Simulation summary

baddeleyite (zirconium dioxide), substitutional N impurity at the O site paired with a substitutional La impurity at the Zr site (N(O)–La(Zr)), charge 0, on the O site with 4 Zr at 2.15 to 2.27 Å, atom: O with 2 Zr at 1.99 to 2.10 Å and 1 La at 2.29 Å, 2.3 Å from the defect | HSE06 ΔSCF on r²SCAN geometries (remark: such values missed their lab check) | O 1s core-level shift relative to the same site in the perfect crystal -0.44 eV | O 1s core-level binding energy shift relative to the average over O sites in the perfect crystal -0.69 eV